Simulation summary

monoclinic Lu2Mo2C3 (C2/m, #12) | DFT (r2SCAN) | density: 9.78 g/cm³ | energy above competing phases: 44 meV/atom | cohesive energy: 6.56 eV/atom | states at Fermi level: 0.29 per eV per atom
orthorhombic PbFeU6O16 (Imm2, #44) | r2SCAN+U+rVV10 | density: 10.32 g/cm³ | energy above competing phases: 7 meV/atom | states at Fermi level: 0.26 per eV per atom
tetragonal Mn6Pt2N (P4/mmm, #123) | DFT (PBE) | density: 10.57 g/cm³ | energy above competing phases: 25 meV/atom | cohesive energy: 4.72 eV/atom | states at Fermi level: 0.61 per eV per atom
Sr2(CO3)(SO3) (Pm) | DFT (r2SCAN) | density: 3.83 g/cm³ | energy above competing phases: 53 meV/atom | cohesive energy: 5.51 eV/atom